Calculated properties

Calculations on Ag2SbGaO4 (P-3m1) with MACE-MPA-0 (machine-learned potential) yield a softest optical mode frequency at q = 0 (negative if unstable) of 24.15 cm⁻¹.